DFT results

Co2NbSi2 in #139, under biaxial strain of +0.8% in the (100) plane by r²SCAN => density of states within about 0.2 eV of the Fermi energy 0.447 states/eV per atom, E(ε) − E(0) 1.978 meV atom⁻¹, average of the two in-plane principal stresses (tension taken as positive) 3.139 GPa
LaCuSb in #109 by r²SCAN => density of states within about 0.2 eV of the Fermi energy 0.649 states/eV per atom, intraband plasma frequency ωp (isotropic average) 2.727 eV, ħω_p,ab 2.936 eV, intraband plasma energy for polarisation parallel to the c axis 2.251 eV, directionally averaged resistivity–mean free path product 22.52 10⁻¹⁶ Ω m², basal-plane ρλ 19.43 10⁻¹⁶ Ω m²
C2BiO3 in #12, -2.4% (100) biaxial strain, out-of-plane dimension fixed by MACE-MPA-0+D3(BJ) (machine-learned potential) => lowest ω_opt(Γ) (< 0 if imaginary) 25.87 1/cm
LiTaOsGe in #216 by PET-OMat-S+D3(BJ) (machine-learned potential) => bulk modulus 199 GPa